r²SCAN+rVV10 predicts that the band of the Si-O stretch of O bonded to Hf and Si (mixed with the motion of the slab's own bonds; one mode per cell) at the reacting site after the step O-H* + HfCl4 → O-HfCl3* + HCl on a-SiO2 (4.1 OH/nm²) (1.5 nm² cell) (remark: one small patch, and a learned potential made the glass; the product may have lower forms) has a mean bond distance of the stretching bonds of 1.589 angstrom, an interatomic force constant along the bond axis, from the Cartesian Hessian of 29.4 eV/Å² and a contribution of the assigned motion to the band of 59 %.